{"formula": "bare Cu(111)", "case": "Cl atom (in ClZn; bonded to Zn) of reacted ZnCl2 (split into ClZn (on Cu) and Cl (on Cu)), coverage 1.14 per nm²", "xc": "PBEsol ΔSCF on r2SCAN+rVV10 geometries", "remark": "not checked against measurements; other products may be lower; a charge-transfer final state, so the main line may lie higher", "core-level Cl 2p3/2 binding-energy shift (relative to Cl bonded to Zn in gaseous ZnCl2, after adding the adsorbate-free surface's work function) [eV]": -3.48}
{"formula": "amorphous indium gallium zinc oxide with In:Ga:Zn = 5:1:6", "xc": "r2SCAN meta-GGA", "remark": "a learned potential made the glass", "mean In-O bond length [Å]": 2.179, "mean Ga-O bond length [Å]": 1.869, "mean Zn-O bond length [Å]": 2.012, "mean coordination number of In": 5.42, "mean coordination number of Ga": 4.14, "mean coordination number of Zn": 4.21}
{"formula": "CHNC(ads) on CoSi(100) with Co/Si termination", "xc": "rev-vdW-DF2", "remark": "this method missed its lab check", "formation energy (against CH4(g), NH3(g) and H2(g)) [eV]": 3.64}
{"formula": "3C-silicon carbide", "case": "interstitial W atom, in the lowest-energy configuration along its migration path", "xc": "r2SCAN meta-GGA", "remark": "not checked against measurements", "relaxation volume (charge +1, Fermi level at the valence band top) [Å³]": 22.3, "relaxation volume (charge +1, Fermi level at the conduction band bottom) [Å³]": 21.8}
{"formula": "reaction Cu(hfac)(vtms)* → Cu(vtms)* + hfac* on Al-terminated θ-CuAl2(001)", "case": "hfac: hexafluoroacetylacetonate, vtms: vinyltrimethylsilane, SiC5H12", "xc": "harmonic transition-state theory on r2SCAN+rVV10//rev-vdW-DF2", "remark": "the same calculation in rev-vdW-DF2 missed its lab check on barriers; the barrier may be too low, as DFT didn't follow the whole path; it probably has a faster way to split", "log10 of the forward rate constant in s⁻¹ (200 °C)": 10.3, "log10 of the forward rate constant in s⁻¹ (300 °C)": 10.7, "log10 of the forward rate constant in s⁻¹ (400 °C)": 11.1, "log10 of the reaction probability per collision from the gas (300 °C)": 0.0}
{"formula": "bare Mo(110)", "case": "reaction Ru(tmm)(CO)3 → C7H5O3Ru* + H* (by C-H scission; Ru(tmm)(CO)3 = tricarbonyl(trimethylenemethane)ruthenium) at a full inhibitor layer of (dimethylamino)trimethylsilane (bound by SiMe3(NMe2) → SiC5H14N* + ½ H2; 2.0 per nm²), 1.54 nm² cell", "xc": "r2SCAN+rVV10", "Bader charge of the reacting C atom at the transition state [e]": -0.56, "Bader charge of the reacting H atom at the transition state [e]": -0.16}
{"formula": "clean TiN(100)", "case": "reaction [C4H10N]* + MoO2Cl2 → Cl* + [C4H10N]MoO2Cl* at a full inhibitor layer of butylamine (bound by BuNH2 → C4H10N* + ½ H2; 5.6 per nm²), cell footprint 1.78 nm²", "xc": "rev-vdW-DF2//r2SCAN+rVV10", "remark": "not checked against measurements", "reaction energy (from the separated reactants to the adsorbed products) [eV]": -3.12, "reaction energy (from the separated reactants to the separated products) [eV]": 0.14}
{"formula": "ordered InAs₀.₂₅P₀.₇₅", "sg": "P-43m, no. 215", "case": "interstitial Ta atom, alloy with ordered site occupancies", "xc": "r2SCAN+rVV10", "remark": "the spin is unsure; a lower state may be missing", "local moment on the Ta atom (charge +2, in its PAW sphere) [μB]": 0.51}